Calculated properties

We ran r2SCAN meta-GGA on a Zn atom (neighbours O at 1.94, 1.96 and 2.02 Å; nearest metal Zn at 2.54 Å; 2.83 Å from the defect) at an O vacancy holding one H (charge 0; as H on metal; the missing O was bonded to 2 Ga and 1 Zn; nearest metals Ga at 1.9 Å, Ga at 2.1 Å, Zn at 2.5 Å, Zn at 2.8 Å and Zn at 2.8 Å) in amorphous Ga-Zn-O with Ga:Zn = 1:5 (remark: a learned potential made the glass; it may ionize in a larger cell; this form is never the stable one in HSE06) and found that its local s spin magnetization inside the PAW sphere is 0.042 electrons, its on-site p spin magnetisation within the PAW radius is 0.050 electrons and its l = 2 spin population in the atom's PAW augmentation sphere is 0.020 electrons.

When the reaction O-H* + SiHCl3 → O-SiHCl2* + HCl (first ligand exchange) on OH-functionalized amorphous InGaZnO$_{4}$ (6.9 groups/nm²) (calculated in a cell of 1.16 square nanometers) is calculated with transition-state theory on rev-vdW-DF2//r2SCAN+rVV10 (remark: r2SCAN+rVV10 missed its lab check on barriers; a higher saddle may lie on the way; one patch of a glass that a learned potential made; other bonds change too), the base-10 logarithm of the forward reaction rate constant (s⁻¹) from the adsorbed complex at 100 °C is 3.2, the base-10 logarithm of the forward reaction rate constant (s⁻¹) from the adsorbed complex at 200 °C is 5.4, the base-10 logarithm of the forward reaction rate constant (s⁻¹) from the adsorbed complex at 300 °C is 6.9 and the base-10 logarithm of the forward reaction rate constant (s⁻¹) from the adsorbed complex at 400 °C is 7.9.

We ran HSE06 ΔSCF on r2SCAN geometries on an O atom (neighbours Ga at 1.85 Å (which has 4 O), Ga at 1.88 Å (4 O), Zn at 1.96 Å (4 O); 3.54 Å from the defect) at an O vacancy (charge 0; the missing O was bonded to 1 Ga and 3 Zn; nearest metals Zn at 1.2 Å, Ga at 1.4 Å, Zn at 3.0 Å, Zn at 3.2 Å and Ga at 3.2 Å) in In-Ga-Zn oxide (amorphous, 1:3:2 metal atomic ratio) (remark: not checked against measurements; a learned potential made the glass; includes a lasting rearrangement of the glass) and found that its core-electron binding energy shift ΔCEBE of O 1s from the O mean in the defect-free film is -0.05 eV.

We ran r2SCAN+rVV10 on the reaction O-H* + O-BCl2* → (O)2BCl* + HCl (later ligand exchange; following O-H* + BCl3 → O-BCl2* + HCl; the grafted B is bonded to two O of the surface) on hydroxylated HfO$_{2}$(001) of the monoclinic phase, with 7.6 bridging OH groups per nm² (calculated in a cell of 1.06 square nanometers) (remark: the saddle covers only part of the step) and found that its TS bond length of the new H-Cl bond is 3.12 Å, its TS bond length of the scissile O-H bond is 0.98 Å and its TS bond length of the scissile B-Cl bond is 2.15 Å.

When gaseous HfF4(PH3) (name: tetrafluoro(phosphine)hafnium) is calculated with binary-encounter-Bethe (BEB) theory on G0W0 levels//ωB97X-D3(BJ) (remark: not checked against measurements), the ionization rate constant K$_{iz}$ for Maxwellian electrons at T$_{e}$ = 2 eV is 7.4e-17 m³/s, the ionization rate constant K$_{iz}$ for Maxwellian electrons at T$_{e}$ = 3 eV is 9.8e-16 m³/s, the ionization rate constant K$_{iz}$ for Maxwellian electrons at T$_{e}$ = 5 eV is 9.4e-15 m³/s and the ionization rate constant K$_{iz}$ for Maxwellian electrons at T$_{e}$ = 10 eV is 6.4e-14 m³/s.

When the band of the O-H stretch of weakly hydrogen-bonded OH bonded to Si and Sn (one mode per cell) at the reacting site after the step Sn-O-H* + HfCl4 → Sn-O-HfCl3* + HCl (earlier: SnCl4 binds at O-H and loses Cl as HCl, then H2O replaces the grafted group's Cl with OH, releasing HCl (three times)) on low-cristobalite SiO$_{2}$(101) (single-silanol coverage: 4.9 nm⁻²) (cell covering 1.6 square nanometres) is calculated with r2SCAN+rVV10 (remark: such values missed their lab check in r2SCAN+rVV10; the product may have lower forms), the harmonic vibrational wavenumber ν̃ is 3501 cm⁻¹ and the harmonic wavenumber with deuterium substituted for hydrogen is 2550 cm⁻¹.

When a substitutional Mn impurity at the Zr site in m-ZrO$_{2}$ (charge -2, spin 5/2, about C1 symmetry, nucleus: Zr with 7 O at 1.97 to 2.33 Å, 3.85 Å from the atom with the most spin) is calculated with DD-PBE0 on HSE06 geometries (remark: not checked against measurements), the quadrupole interaction constant eQV_zz/h for zirconium-91 is -21.7 MHz.

When interstitially incorporated Na in amorphous Sc$_{2}$O$_{3}$ (charge state q = +1, lowest-energy site per supercell, averaged over supercells) is calculated with r2SCAN meta-GGA (remark: a learned potential made the glass), the q$_{Bader}$(Na) is 0.85 e and the net spin moment is 0.0 Bohr magnetons.

We ran ωB97X-D3(BJ) on the product adduct in the gas-phase ligand-exchange reaction of MoO$_{2}$Br$_{2}$ with In(CH$_{3}$)$_{3}$ to give MoO$_{2}$(CH$_{3}$)Br and In(CH$_{3}$)$_{2}$Br (2S+1 = 1) and found that its Mo–Br distance (bond broken in the reaction) is 2.84 Å, its Mayer bond order for the molybdenum–bromine bond that undergoes cleavage in the reaction is 0.54, its In–C distance (bond broken in the reaction) is 4.39 Å, its Mayer bond order for the indium–carbon bond that undergoes cleavage in the reaction is 0.00, its Mo–C separation for the bond created by the reaction is 2.11 Å and its Mayer bond index of the Mo-C bond that the reaction creates is 1.11.

We ran r2SCAN+rVV10 on Mn ad-cluster of 4 atoms on Mo(110) (lowest-energy structure found, unreacted with the surface) (remark: this method missed its lab check) and found that its E$_{b}$/n relative to isolated adatoms (positive = attractive) is 0.23 eV, its ΔE for detaching one adatom to infinite separation on the surface is 0.40 eV, its cohesive energy per atom of the adsorbed cluster, including its bonding to the surface, vs. free atoms (positive = bound) is 3.54 eV and its E_2 + E_2 − E$_{N}$ (adsorbed clusters, N the total number of atoms) is 0.55 eV.

When the gas-phase ligand exchange Mo(CH2CHCH2)Cp(CO)2 + AlI3 → MoCpI(CO)2 + Al(CH2CHCH2)I2 is calculated with transition-state theory with Eckart tunneling on ωB97M-V//ωB97X-D3(BJ) (remark: not checked against measurements), the log10(k$_{∞}$/k$_{coll}$) at 100 °C is -14.1, the log10(k$_{∞}$/k$_{coll}$) at 200 °C is -10.8, the log10(k$_{∞}$/k$_{coll}$) at 300 °C is -9.6 and the log10(k$_{∞}$/k$_{coll}$) at 400 °C is -9.1.

When the Hf-N bond-breaking reaction in wet etching of an oxidized hafnium nitride surface (modeled as the cluster Hf(OH)$_{3}$-NHHf(OH)$_{3}$) by aqueous HF$_{2}$⁻ (plus 3 explicit H2O, etchant conc. 1 M, route beginning with attachment of the incoming group to the metal) is calculated with ωB97M-V/SMD//B3LYP-D4 (remark: this method missed its lab check; includes the metal's uptake of water; the metal may hold too few waters; forms with a further bridge, which can be much lower, were left out), the ΔG of the first intermediate (bond unbroken, new non-aqua ligand on the metal) vs. separated reactants at 25 °C is -206.0 kJ mol⁻¹, the ΔG(separated reactants → transition state 2) for forming the Hf–F bond at 25 °C is -178.2 kJ mol⁻¹, the Gibbs free energy of the second intermediate (bond intact, new non-water ligand on the metal) relative to the separated reactants at 25 °C is -248.2 kJ mol⁻¹ and the G(product complex) − G(separated reactants) at 25 °C is -302.0 kJ mol⁻¹.

We ran r2SCAN+rVV10 on rock salt-type GaN:Cr (25% of cations) (0 GPa, Ga$_{36}$Cr$_{12}$N$_{48}$ quasirandom supercell, single configuration) (remark: an electronic state is unsure) and found that its cell volume normalized per cation site is 18.55 Å^3 and its M$_{tot}$ per cell (spin only, FM start) is 36 Bohr magnetons.

When Li on Al's site next to Ti on Al's site in wurtzite AlN (P63mc) (charge -2, spin 1/2, about Cs symmetry, nucleus: Al with 4 N at 1.86 to 1.92 Å, 3.26 Å from the atom with the most spin, mean of 2 alike) is calculated with HSE06 hybrid DFT, the quadrupole coupling constant C$_{Q}$(²⁷Al) is -3.87 MHz, the asymmetry of the EFG tensor is 0.73, the site spin magnetisation (Voronoi-cell integration) is 0.005 electrons, the integrated s spin density inside the atomic PAW sphere is 0.001 electrons, the spin-up minus spin-down p occupation in the atom's PAW sphere is 0.002 electrons and the d contribution to the site's PAW-sphere spin magnetisation is 0.001 electrons.

When an In atom (bonded to 5 O; 2.43 Å from the defect) at an O vacancy with one H 3.7 Å away (charge -1; as H on metal; the missing O was bonded to 3 In; the metals nearest to the vacant site are In at 1.9 Å, In at 2.0 Å, In at 2.4 Å, In at 2.7 Å and Zn at 4.0 Å) in amorphous In-Zn oxide (In:Zn = 5:1) is calculated with r2SCAN meta-GGA (remark: such values missed their lab check, which had only other elements; a learned potential made the glass; the structure isn't a minimum in HSE06; it may ionize in a larger cell; metals trap two of the electrons, and in HSE06 such forms are almost never as stable as charge +1), the ¹¹⁵In NMR quadrupolar coupling parameter C_Q is 259 MHz and the asymmetry η$_{Q}$ of the quadrupole coupling tensor is 0.42.

When TiO$_{2}$ in the rutile structure with Ti partially replaced by Ga and P (1 and 1, respectively, in 16 formula units) (stress-free P1 cell, most stable atomic arrangement found, axes from the ideal rutile unit cell (a ≤ b)) is calculated with DFT-LDA (remark: the same calculation in r2SCAN+rVV10 missed its lab check; the rutile cell can't hold a distortion that may lower it; the cell is polar, so this may be a frozen ferroelectric's response; undoped rutile TiO2 comes out much too soft), the frequency of the a-polarised soft phonon is 76 cm⁻¹, the frequency of the b-polarised soft phonon is 79 cm⁻¹, the soft-mode frequency along the c axis is 76 cm⁻¹, the soft-mode fraction of the ionic dielectric tensor component ε$_{ion}$,aa is 0.19, the soft-mode dielectric strength normalised to the sum over all polar phonons (E ∥ b) is 0.20 and the fractional soft-mode contribution to ε$_{ion}$ along c is 0.21.

We ran r2SCAN meta-GGA on an O atom (bonded to 1 Ga and 3 Zn; 3.16 Å from the defect) at an O vacancy holding two H (charge 0; as two H on metals; the missing O was bonded to 4 Zn; nearest metals Zn at 1.6 Å, Zn at 1.8 Å, Zn at 2.3 Å, Zn at 2.6 Å and Zn at 3.4 Å) in amorphous Ga-Zn-O with Ga:Zn = 1:2 (remark: such values missed their lab check; a learned potential made the glass) and found that its nuclear quadrupole coupling constant C_Q of ¹⁷O is 3.28 MHz and its asymmetry η$_{Q}$ of the quadrupole coupling tensor is 0.37.

We ran PBEsol + harmonic transition-state theory on rescaled r2SCAN geometries and vibrations on interstitial Cl (Cl$_{i}$) diffusion in AlTi$_{2}$C (P6$_{3}$/mmc, hexagonal) (parallel to the (001) plane, where diffusion is fastest, p(Cl$_{2}$) = 1 bar, dilute limit, compound formation neglected) (remark: not checked against measurements; one saddle of the network is mostly a move of host atoms, with an assumed prefactor; a lower path may have been missed) and found that its log₁₀ of the permeability Φ (atoms m⁻¹ s⁻¹) at 100 °C is -4.1, its log₁₀ of the permeability Φ (atoms m⁻¹ s⁻¹) at 400 °C is 5.8 and its log₁₀ of the permeability Φ (atoms m⁻¹ s⁻¹) at 800 °C is 10.5.

When the reaction CH3C(C)C(C)CH3* → 2 CH3CC* on Ru/Si-terminated CsCl-type RuSi(110) precovered with 14.4 Si per nm² (0.97 nm² of surface per periodic cell) is calculated with optB88-vdW//rev-vdW-DF2 (remark: the same calculation in rev-vdW-DF2 missed its lab check on clean surfaces' barriers; the surface itself rearranges; the layer rearranges into a higher form than its reference, and a lower one may exist; the barrier may be too low, as DFT didn't follow the whole path), the activation barrier relative to the adsorbed reactant is 3.45 eV.

When a substitutional Ni impurity at the B site in zinc-blende BN (charge 0, spin 3/2, about Td symmetry, nucleus: B with 4 N at 1.56 to 1.57 Å, 4.44 Å from the atom with the most spin, mean of 12 alike) is calculated with HSE06 hybrid DFT (remark: in a test radical the isotropic part was over 25% off the all-electron value), the principal ¹¹B hyperfine coupling constant of smallest magnitude is 0.37 MHz, the intermediate-magnitude principal value of A(¹¹B) is -0.51 MHz, the largest-magnitude principal value of A(¹¹B) is -0.52 MHz and the core-polarization correction to the ¹¹B Fermi-contact hyperfine coupling is 0.03 MHz.

We ran DD-r2SCAN on Sc on Si's site next to vanadium (V, which isn't a vacancy) on Si's site in 4H-SiC (P63mc) (on the quasi-cubic site of Si and the quasi-cubic site of Si, net spin 1 μB at charge +1 and 0 μB at charge 0, in a metastable form at charge 0) (remark: such values missed their lab check) and found that its photoluminescence linewidth at 0 K for recombination of a conduction-band electron with the defect in charge state +1 is 0.42 eV.

When an ordered monolayer of the alkyne C12H5F17 (R-C≡CH → RCC* + ½ H2, R = 1H,1H,2H,2H-perfluorodecyl) on pristine Pt(111) (coverage 3 molecules nm⁻², 1 per surface cell) is calculated with optB88-vdW on rev-vdW-DF2 geometries (remark: not checked against measurements; noisy by about 0.05 eV), the bare-surface work function Φ$_{0}$ is 5.99 eV.

When a C atom (in a molecule with no bond to the surface; bonded to 4 C) of intact adsorbed tBuCOOH on hydroxylated alpha-phase Al$_{2}$O$_{3}$ (0001) with 15.3 × 10¹⁴ bridging OH groups per cm² (at a coverage of 0.73/nm²) is calculated with PBEsol ΔSCF on r2SCAN+rVV10 geometries, the C 1s core-level binding energy (CLBE, from the surface's pre-adsorption vacuum level, aligned to one measured peak) is 290.25 eV.

We ran r2SCAN with semicore states on an O atom (bonded to 4 In at 2.18 to 2.23 Å) in amorphous In-Zn-O with In:Zn = 2:1 (defect-free, melt-quenched sample 3) (remark: such values missed their lab check; a learned potential made the glass) and found that its nuclear quadrupole coupling constant C_Q of ¹⁷O is -1.70 MHz.

We ran optB88-vdW//rev-vdW-DF2 on the reaction Cu(P(CH3)3)Cp(g) + [Al(CH3)2Cl]2(g) → Cu(s) + AlCp(g) + Al(CH3)Cl2(g) + P(CH3)3(g) + 3 CH3(g) (remark: this method missed its lab check, putting depositions too far uphill) and found that its ΔE$_{elec}$ of reaction is 7.16 eV, its Gibbs free energy of reaction at 200 °C and 1 bar partial pressure of each gas is 4.02 eV, its Gibbs free energy of reaction at 300 °C and 1 bar partial pressure of each gas is 3.45 eV and its Gibbs free energy of reaction at 400 °C and 1 bar partial pressure of each gas is 2.89 eV.

When an O atom (bonded to 2 In, 1 Ga and 1 Zn at 1.84 to 2.27 Å) in amorphous In-Ga-Zn oxide (In:Ga:Zn = 10:1:1) (defect-free, quenched sample 5) is calculated with r2SCAN with semicore states (remark: such values missed their lab check; a learned potential made the glass), the nuclear quadrupole coupling constant C_Q of ¹⁷O is -3.60 MHz.

We ran HSE06-D3(BJ)//r2SCAN+rVV10 with a CCSD(T) cluster correction on the etch step (*N)2(*NH)SiCl + HCl(g) + H2O(g) → (*N)2SiCl2···*NH2 + H2O(g) (HCl adding across the Si-N back bond (to *NH), with H2O as the proton's relay) on β-phase Si$_{3}$N$_{4}$ (0001) surface functionalized with chlorine at 6.0 atoms/nm² and NH at 6.0 groups/nm² (computational cell spanning 1.50 nm² in the surface plane) (remark: not checked against measurements; the by-product is still bonded) and found that its relative energy of the adsorbed product state (separated reactants = 0) is 1.63 eV and its desorption energy E$_{des}$ of the volatile product is 0.24 eV.

When a substitutional W impurity at the Ga site in GaP (charge +1, spin 1, about Td symmetry, nucleus: Ga with 4 P at 2.35 to 2.40 Å, 3.89 Å from the atom with the most spin, mean of 12 alike) is calculated with HSE06 hybrid DFT, the site spin magnetisation (Voronoi-cell integration) is 0.024 electrons, the integrated s spin density inside the atomic PAW sphere is 0.008 electrons and the spin-up minus spin-down p occupation in the atom's PAW sphere is 0.018 electrons.

We ran r2SCAN on r2SCAN+rVV10 geometries on an N atom (bonded to 2 C and Zr, and to Ru of the surface; one of 3 alike) of intact adsorbed Zr(NEtMe)4 on pristine Ru(0001) (at a coverage of 0.63/nm²) and found that its ground-state partial charge on N from Bader analysis is -1.22 e, its N Bader charge (core-hole state, incl. hole charge) is -1.19 e and its adsorbate Bader electron gain in the core-hole state (overstates charge transfer) is 0.65.

We ran HSE06 on r2SCAN+rVV10 geometries on Mg/Ti co-substituted AlN in the layered hexagonal phase, kept flat, with cation-site fractions of 8.33% and 8.33%, respectively (lattice-matched in plane to wurtzite (0001), biaxially strained by +2%, one SQS supercell (Al$_{40}$Mg$_{4}$Ti$_{4}$N$_{48}$)) (remark: not checked against measurements) and found that its relative energy (wurtzite film = 0) is 182.2 meV per formula unit.

When Li on C's site in C (Fd-3m) (net spin 2 μB at charge +1 and 3 μB at charge 0) is calculated with DD-r2SCAN + one-dimensional multiphonon theory with HSE06 coupling (remark: the spin is unsure; other routes probably dominate; depends on where the coupling is taken; such values missed their lab check badly, and real capture can be far faster), the hole-capture cross section of the 0 charge state at room temperature, direct multiphonon process is 1.3e-24 cm².

When SiMe3(NHSiMe3) adsorbed on GaN(0001), with OH on three in four of the top Ga atoms and H2O on the rest (coverage 0.95 per nm², intact) is calculated with rev-vdW-DF2//r2SCAN+rVV10 (remark: not checked against measurements; the slab has an unscreened polarization field; the surface is metastable, as it has a lower form), the adsorbate binding energy E$_{b}$ (more negative = stronger binding) is -0.50 eV.